DFT results

PBEsol predicts that the (0 0 1) HfTa2Ge2Si4 surface [C222] (6.7 Å thin film) has a work function Φ of 4.35 eV. PBE gives KSi3P3 [Pnma] a conduction-band effective mass of 0.35 m_0. PET-MAD-S 1.6 (machine-learned potential) gives Tl4C2TeS [R3m] a formation energy per atom of 0.72 eV per atom. r2SCAN+D3(BJ) predicts that a 2D sheet of AlCl3 [C2/m] (4-layer) has a cleaving energy of 0.20 J m-2.